Simulation summary

| compound | symmetry | system | functional | remark | result |
|---|---|---|---|---|---|
| rutile SnO2 | P42/mnm | interstitial Pt | HSE06 | - | d_NN(Pt–O) at q = +4 1.95 Å; d_NN(Pt–O) at q = +3 1.97 Å; d_NN(Pt–O) at q = +2 1.98 Å |
| Br2 on the bare (101) surface of anatase TiO2 | - | 0.86 intact molecules per nm² | rev-vdW-DF2//r2SCAN+rVV10 | not checked against measurements | adsorbate binding energy E_b (more negative = stronger binding) -0.42 eV |
| CH(ads) → C(ads) + H(ads) on Ir(111) | - | - | rev-vdW-DF2 | not checked against measurements | reaction energy with each species adsorbed separately 0.47 eV |
| Ni | Fm-3m | N migration by the interstitial mechanism, path: the lowest for long-range travel | RPBE | this method missed its lab check | migration volume (positive if pressure raises the barrier) 2.1 Å^3; rate of change of the diffusion barrier with equibiaxial tensile strain in the (111) plane, lowest value over orientations -150 meV/%; strain derivative of the migration barrier for biaxial strain in the (111) plane (tensile positive), maximum over orientations 5 meV/%; strain coefficient of the migration energy under uniaxial tension along [100] -7 meV/% |